Computed values

rhombohedral Sn2Se3 (10-11) in R-3c, no. 167, t_film = 8.7 Å by r2SCAN meta-GGA (remark: doubtful: it includes the strain energy of another functional's geometry) => surface energy 0.28 J/m2
monoclinic MgCuMn3O8 in C2/m, no. 12, substitutional Bi on the Mn site (BiMn) (site 1 of 2), sublattice concentration 1/6 by r2SCAN meta-GGA (remark: doubtful: it includes the strain energy of another functional's geometry) => substitution energy 1.49 eV
LaHg2, (11-20) film, about 8 Å thick, with Ga for the outermost Hg by DFT (PBEsol) => calculated band gap 0.00 eV
orthorhombic Mg5VRh6 (010) in Cmmm, no. 65, t_film = 12.9 Å by r2SCAN meta-GGA => calculated band gap 0.00 eV